Simulation summary

Within SevenNet-0 (machine-learned potential), Au<sub>4</sub>InSb<sub>3</sub>O<sub>8</sub> (R-3m, no. 166) is found to have a bulk modulus of 77 GPa.
YNi3Si2 (P63/mmc) was studied in PET-OMat-S (machine-learned potential), where its bulk modulus equals 136 GPa.
Ag2Au3In (C2) was studied in SevenNet-l3i5 (machine-learned potential), where its bulk modulus equals 98 GPa.
AgZn2BO4 (I-42m) was studied in MACE-MPA-0 (machine-learned potential), where its bulk modulus equals 145 GPa.
BaAu2Si (I41/amd) was studied in PBEsol, where its bulk modulus equals 67 GPa.
Y<sub>3</sub>Zn<sub>2</sub>Ga (P-3m1, no. 164) was studied in PET-MAD-S 1.6 (machine-learned potential), where its bulk modulus equals 63 GPa.
Co<sub>3</sub>IrAl<sub>2</sub>Ga<sub>2</sub> (Pmmm, no. 47) was studied in r2SCAN, where its bulk modulus equals 192 GPa.
V2Pd (P4/nmm) was studied in PET-OMat-S (machine-learned potential), where its bulk modulus equals 173 GPa.
Mg<sub>3</sub>Au<sub>2</sub>In (P4/mmm, no. 123) was studied in PET-MAD-S 1.6 (machine-learned potential), where its bulk modulus equals 63 GPa.
CuZn<sub>8</sub> (I4/mmm, no. 139) was studied in PET-MAD-S 1.6 (machine-learned potential), where its bulk modulus equals 83 GPa.
NiIn<sub>6</sub>Bi<sub>2</sub> (P-62m, no. 189) was studied in PET-OMat-S (machine-learned potential), where its bulk modulus equals 47 GPa.
ordered GeTe<sub>1.5</sub>S<sub>0.5</sub> (C2, no. 5) was studied in PBEsol, where its bulk modulus equals 20 GPa.